Calculated properties

At the HSE06 level, Pb2ZnSnSe4 [P2/m] shows an average volume per atom of 26.1 A^3/atom.
At the HSE06 level, SrTe [P63/mmc] (pressurized to 4.5 GPa) shows a volumetric strain of -10.10 %.